Computed values

At the DFT (r2SCAN) level, germanium-site carbon (C_Ge) in wurtzite SiGe (on 1 of 24 sublattice sites) (remark: doubtful) shows a substitution energy of 1.33 eV.